DFT results

HgNa4P2 (space group R-3m, rhombohedral) by GW (G0W0@PBE) -> computed smallest direct gap 2.052 eV
Ga4Au3AgO8 (space group R-3m, rhombohedral), using the AgAu3In4O8 cell parameters by GW (G0W0@r²SCAN) -> computed smallest direct gap 0.975 eV
MoLiNaO4 (space group I-4, tetragonal) by GW (G0W0@HSE06) -> computed smallest direct gap 8.178 eV
SnTiCa2O6 (space group Fm-3m, cubic), using the Pb2TiSnO6 cell parameters by WC -> computed smallest direct gap 2.988 eV